Calculated properties

| crystal | symmetry | case | theory | remark | result |
|---|---|---|---|---|---|
| amorphous indium gallium zinc oxide with an atomic ratio of In:Ga:Zn = 2:3:1 | - | Ga atom (neighbours O at 1.82, 1.82, 1.85 and 1.88 Å; nearest metal Zn at 2.95 Å; 2.29 Å from the defect) at interstitial H (charge +1; as a hydroxyl; nearest metals Ga at 2.3 Å, Ga at 2.5 Å, Ga at 2.5 Å, Ga at 2.9 Å and Zn at 3.0 Å) | DFT (r2SCAN) | such values missed their lab check; a learned potential made the glass; includes a lasting rearrangement of the glass | ⁷¹Ga quadrupole coupling C_Q (eQV_zz/h) -19.6 MHz; electric field gradient asymmetry parameter 0.41 |
| silanol-terminated SiO2 (α-cristobalite, (101) face) with 4.9 single ≡Si–OH sites per nm² | - | C atom (in C10H15Sr; bonded to 3 H and C; one of 5 alike) of reacted Sr(C5Me5)2 (split into C10H15Sr (on O) and C10H16 (with H from the slab, with no bond to the surface)), at a coverage of 0.61/nm² | r2SCAN ΔSCF on r2SCAN+rVV10 geometries | not checked against measurements; other products may be lower | core-level C 1s binding-energy shift (relative to C bonded to 3 H and C in gaseous Sr(C5Me5)2) -0.43 eV; initial-state part of the C 1s shift (relative to C bonded to 3 H and C in gaseous Sr(C5Me5)2) 0.25 eV; final-state (screening) part of the C 1s shift (relative to C bonded to 3 H and C in gaseous Sr(C5Me5)2) -0.68 eV |
| Hf monomer at a close-packed step on W(110) | - | - | transition-state theory on PBEsol with r2SCAN+rVV10's prefactor | the same calculation in r2SCAN+rVV10 missed its lab check on barriers | Γ_hop per path for step descent at 25 °C 4.2e-18 s⁻¹; Γ_hop per path for step descent at 100 °C 3.9e-12 s⁻¹; Γ_hop per path for step descent at 250 °C 2.5e-05 s⁻¹; Γ_hop per path for step descent at 400 °C 0.15 s⁻¹ |
| the reaction CH3CH2OH* → CH3CH2O* + H* on Rh(111) precovered with 3.0 CH2CHCH2 per nm² | - | 1.01 nm² cell | r2SCAN+rVV10//rev-vdW-DF2 | not checked against measurements; the slab's lower magnetic state isn't used | ΔE_rxn (species adsorbed separately) -0.36 eV |
| interstitial H near the HfO2–InAs(001) interface (In-terminated InAs) | - | 1.8 Å into the InAs from interface 1, the upper cation-terminated (001) face of InAs against HfO2, bonded to 1 O at charge +1, bonded to 1 In at charge -1, Fermi level at the VBM of InAs, against H2 molecules | HISS | one site in one model; its depth differs with its charge; not checked against measurements | E_form(q = +1) -1.11 eV |
| the reaction Ru(CH2CHCHCH2)(PhEt)* + O* → Ru(CH2CHCHCH2)* + cyclo[C(CH2CH3)CH(O)CHCHCHCH]* on Ru(10-15) precovered with 5.9 O per nm² | - | 1.69 nm² cell, PhEt: ethylbenzene | RPBE//rev-vdW-DF2 | the layer rearranges into a higher form than its reference, and a lower one may exist; the search may have missed a lower arrangement of the layer; the clean surface's value is doubtful; only an estimate, as no saddle converged; the clean surface's cell may differ in width; it binds differently on the clean surface | ΔEa,app (covered − clean), with gas-phase reference states 0.74 eV |
| h-boron nitride | - | Be_B-V_N, at the measured lattice, charge +1, spin 1/2, about Cs symmetry, nucleus: B with 3 N at 1.43 to 1.48 Å, 2.39 Å from the atom with the most spin, mean of 2 alike | hybrid DFT (HSE06) | this charge is never the stable one | ¹¹B nuclear quadrupole coupling eQV_zz/h 3.58 MHz; asymmetry parameter η 0.34; atomic spin population (Voronoi partitioning) 0.012 electrons; s-orbital spin population in the atom's PAW sphere 0.003 electrons; atomic p spin population ρp (PAW sphere) 0.009 electrons |
| the reaction Ni(tmeda)Cl2* → Ni(tmeda)Cl* + Cl* on Ni/Si-terminated NiSi(111) precovered with 2.6 Si per nm² | - | 1.54 nm² cell, tmeda: tetramethylethylenediamine | harmonic transition-state theory on rev-vdW-DF2 | this method missed its lab check on clean surfaces' barriers; an adsorbed state may be short-lived; the surface itself rearranges; may be too fast, as any rise to the separated fragments isn't counted; further bonds break past the saddle | lg(k_fwd/s⁻¹) at 200 °C 10.2; lg(k_fwd/s⁻¹) at 300 °C 10.6; lg(k_fwd/s⁻¹) at 400 °C 10.9 |
| TiN(001)/m-HfO2(010)/TiN(001) (+7.5 O/nm²) | - | Ti atom (bonded to 3 O at 1.85 to 2.17 Å, 3 N at 2.05 to 2.63 Å and 1 F at 2.47 Å; bonded to the added F; 0.9 Å outside the electrode's outer plane) at interstitial F (0.6 Å outside the electrode's outer plane) in a stack | PBEsol ΔSCF on r2SCAN geometries | atoms' shifts narrowly missed their lab check; one small model of the interface; includes a wider rearrangement of the stack; atoms move off their sites | change in the same atom's Ti 2p binding energy on introducing the defect -0.18 eV; initial-state component of the Ti 2p CLS vs. the same atom in the defect-free cell -0.32 eV; core-hole screening contribution to the Ti 2p shift with respect to the same atom in the absence of the defect 0.14 eV |
| amorphous indium gallium zinc oxide with an atomic ratio of In:Ga:Zn = 5:1:3 | - | Zn atom (neighbours O at 1.99, 2.07, 2.21 and 2.22 Å; H at 1.67 Å; nearest metal Zn at 3.06 Å; 1.67 Å from the defect) at an O vacancy holding one H (charge -1; as H on metal; the missing O was bonded to 2 In, 1 Ga and 1 Zn; nearest metals Ga at 1.8 Å, In at 2.1 Å, In at 2.2 Å, Zn at 2.2 Å and In at 3.5 Å) | DFT (r2SCAN) | such values missed their lab check; a learned potential made the glass; it may ionize in a larger cell; metals trap two of the electrons, and in HSE06 such forms are almost never as stable as charge +1; the sign means little, as η is near 1 | zinc-67 quadrupolar coupling C_Q 9.1 MHz; electric field gradient asymmetry parameter 0.93 |
| gaseous Re(OH)4 | - | name: tetrahydroxorhenium | binary-encounter-Bethe (BEB) theory on G0W0 levels//ωB97X-D3(BJ) | not checked against measurements | Maxwellian electron-impact ionization rate coefficient at Te = 2 eV 4.3e-16 m³/s; Maxwellian electron-impact ionization rate coefficient at Te = 3 eV 3.1e-15 m³/s; Maxwellian electron-impact ionization rate coefficient at Te = 5 eV 1.9e-14 m³/s; Maxwellian electron-impact ionization rate coefficient at Te = 10 eV 9.3e-14 m³/s |
| wurtzite GaN | P63mc | S on N's site next to a vacancy of N, charge +1, spin 1/2, about C1 symmetry, nucleus: S with 4 Ga at 2.26 to 2.34 Å, part of the defect, 3.61 Å from the atom with the most spin | hybrid DFT (HSE06) | the isotropic part lacks core polarization | ³³S hfcc a_iso -1.05 MHz; anisotropic ³³S hyperfine parameter b (A∥ = a + 2b) -0.30 MHz |